Calculated properties

amorphous InGaZnO4 of low density (4.75 g/cm³), O atom (neighbours Ga at 1.90 Å (which has 4 O), In at 2.13 Å (5 O), In at 2.23 Å (6 O), In at 2.43 Å (6 O)), defect-free, quenched sample 8, rearranged to a lower form, 1 eV broadening, energy scale calibrated to ZnO's measured peak / r2SCAN with a full core hole (remark: not checked against measurements; a learned potential made the glass) / peak cross-section of the O K-edge absorption (1st of 4 peaks): 1.05 Mb / peak cross-section of the O K-edge absorption (2nd of 4 peaks): 1.03 Mb / peak cross-section of the O K-edge absorption (3rd of 4 peaks): 0.56 Mb / peak cross-section of the O K-edge absorption (4th of 4 peaks): 0.48 Mb
layered hexagonal (held flat) AlN with Mg on 16.7% of the cation sites and Si on 16.7% of the cation sites, clamped to the wurtzite phase's (0001) plane at -3% biaxial strain, one quasi-random Al32Mg8Si8N48 cell / HSE06 on r2SCAN+rVV10 geometries (remark: this method missed its lab check) / theoretical band gap (counting any defect levels): 4.02 eV
reaction Rh(MeCp)* + H* → Rh* + MeCpH* on Rh(100), MeCpH: 1-methylcyclopentadiene / rev-vdW-DF2 (remark: this method puts whole depositions too far uphill; a ligand is bound by another atom than usual; an adsorbate's ring lies on the surface, and has nearly left its metal) / reaction energy (each species adsorbed separately): 0.58 eV
Si0.5Ge0.5(100)-(2×1), with one H on each dimer atom, then modified (added O: 6.5 per nm²), recoil ejection of O from the surface, kick along the outward normal to the O atom, which has 1 O-Ge and 1 O-Si bonds to the surface and lies 1.23 Å below the highest atom, 1.22 nm² cell at 0 K, one trajectory after a recoil of 11.4 eV / r2SCAN molecular dynamics / force pulling the O back (at 4.67 fs): 3.96 eV/Å / force pulling the O back (at 9.81 fs): 5.81 eV/Å / force pulling the O back (at 14.9 fs): 4.70 eV/Å / force pulling the O back (at 22.41 fs): 3.40 eV/Å / force pulling the O back (at 31.24 fs): 2.39 eV/Å / force pulling the O back (at 44.22 fs): 1.67 eV/Å
reaction of WO<sub>2</sub>ClI with HI to form WO<sub>2</sub>I<sub>2</sub> and HCl in the gas phase / transition-state theory with Eckart tunneling on ωB97M-V//ωB97X-D3(BJ) (remark: this method missed its lab check on rates) / log10 of the rate constant in cm³ molecule⁻¹ s⁻¹ (100 °C, high-pressure limit): -23.6 / log10 of the rate constant in cm³ molecule⁻¹ s⁻¹ (200 °C, high-pressure limit): -21.5 / log10 of the rate constant in cm³ molecule⁻¹ s⁻¹ (300 °C, high-pressure limit): -20.1 / log10 of the rate constant in cm³ molecule⁻¹ s⁻¹ (400 °C, high-pressure limit): -19.1
rhodium monosilicide (RhSi) [Pnma], one added atom of chlorine, kick-out configuration on an Si site / DFT (r2SCAN) (remark: not checked against measurements; may not be converged with the cell's size; may depend on the cell's size) / formation energy relative to that of Cl's most stable site (extreme Rh-rich limit, where a native defect costs no energy): 4.33 eV / formation energy relative to that of Cl's most stable site (extreme Si-rich limit, where a native defect costs no energy): 2.90 eV / formation energy relative to that of Cl's most stable site (chemical potentials midway between their two extremes): 2.78 eV
amorphous Ga<sub>2</sub>O<sub>3</sub>, Ga atom (with a share of the trapped electrons; neighbours O at 1.83, 1.89 and 1.95 Å; nearest metal Ga at 2.52 Å; 1.42 Å from the defect) at an O vacancy (charge 0; the missing O was bonded to 3 Ga; nearest metals Ga at 1.4 Å, Ga at 1.8 Å, Ga at 2.2 Å, Ga at 2.8 Å and Ga at 3.0 Å) / LAK ΔSCF on r2SCAN geometries (remark: not checked against measurements; a learned potential made the glass) / core-level Ga 2p binding-energy shift (relative to its element's mean in the defect-free film): -0.24 eV
hafnium zirconate (HfZrO<sub>4</sub>) [Pc], F<sub>O</sub>-Ti<sub>Hf</sub> associate, polar orthorhombic phase, Hf and Zr in alternate (001) planes, charge +2, spin 1/2, on the O site with 1 Hf and 2 Zr at a mean 2.11 Å, about C1 symmetry, nucleus: Ti with 6 O at 1.88 to 2.11 Å and 1 F at 2.44 Å, part of the defect, 2.1 Å from the atom with the most spin / hybrid DFT (HSE06) (remark: transition-metal guests' couplings missed their lab check; the orbital term is left out, and may be large) / axial ⁴⁷Ti hyperfine coupling b (A∥ = a + 2b): 0.23 MHz